Simulation summary

Calculations on inverse perovskite Ba3PbO (space group Pm-3m) with B3PW91 yield a calculated band-gap energy of 0.00 eV. With HSE12s, we obtain for cubic PtAg3 (space group Pm-3m) (remark: without LO-TO splitting) an ω_max(Γ) of 170 cm⁻¹. Calculations on cubic CaGeF6 (space group Fm-3m) with DFT-r2SCAN yield a calculated direct gap E_g,dir of 7.367 eV. With r2SCAN+D3(BJ), we obtain for tetragonal Ti3Te2 (space group I4/mmm) an atomic volume of 21.5 Å³/atom.